DFT results

cubic GaSi23 (No. 223) was studied in DFT-r2SCAN (remark: without LO-TO splitting), where its top zone-centre optical mode equals 473 1/cm.